Computed values

## AsTeS (Pba2)
r2SCAN+D4 results
volumetric mass density: 4.12 g cm⁻³
energy above the convex hull of competing phases: 84 meV/atom

## Zn(OH)F (Pnma)
r2SCAN results
volumetric mass density: 4.51 g cm⁻³
E_coh: 3.67 eV atom⁻¹

## Zr5Cd (P-62m)
r2SCAN results
volumetric mass density: 6.89 g cm⁻³
energy above the convex hull of competing phases: 67 meV/atom
E_coh: 4.92 eV atom⁻¹
D(E_F): 0.61 per eV per atom

## Cs2ThPaF11 (Cm), without spin polarization
r2SCAN results
volumetric mass density: 4.92 g cm⁻³
E_coh: 5.48 eV atom⁻¹

## ZrNi2Zn (Fm-3m)
r2SCAN results
volumetric mass density: 8.22 g cm⁻³
E_coh: 4.51 eV atom⁻¹
D(E_F): 0.65 per eV per atom

## Li4MnCr3O8 (C2/m)
r2SCAN+U results
volumetric mass density: 4.31 g cm⁻³
energy above the convex hull of competing phases: 16 meV/atom

## Rh12Te5 (I4/m)
r2SCAN results
volumetric mass density: 11.16 g cm⁻³
E_coh: 4.63 eV atom⁻¹
D(E_F): 0.86 per eV per atom

## CoMnMoO6 (P4_2nm)
r2SCAN+rVV10 results
volumetric mass density: 5.64 g cm⁻³
energy above the convex hull of competing phases: 28 meV/atom
E_coh: 5.42 eV atom⁻¹